formula, system, theory, remark, result
an O vacancy with added N near the interface of amorphous Al2O3 on amorphous InGaZnO4, 2.0 Å into the amorphous Al2O3 from interface 1, r2SCAN, one site in one model; the defect moves or rebonds away from this site; includes a wider rearrangement of the stack; an unsure charge correction; the same calculation in HSE06 missed its lab check, (+5/+4) charge transition level above the VBM of amorphous InGaZnO4 0.75 eV; (+4/-1) charge transition level above the VBM of amorphous InGaZnO4 0.97 eV
an O vacancy with added N near the interface of amorphous SiO2 on amorphous InGaZnO4 (model 2), 1.2 Å into the amorphous InGaZnO4 from interface 1, HSE06, one site in one model; the glass itself may hold the carrier; the defect moves or rebonds away from this site; an unsure charge correction; its depth differs with its charge; this method missed its lab check, (+4/+1) charge transition level above the VBM of amorphous InGaZnO4 1.90 eV; (+4/0) charge transition level above the VBM of amorphous InGaZnO4 1.94 eV
an O vacancy with added S near the interface of amorphous HfO2 on amorphous InGaZnO4, 0.8 Å into the amorphous InGaZnO4 from interface 1, TASK, one site in one model; the passivant doesn't stay bonded at the defect; includes a wider rearrangement of the stack; an unsure charge correction; the same calculation in HSE06 missed its lab check, (+6/+4) charge transition level above the VBM of amorphous InGaZnO4 1.07 eV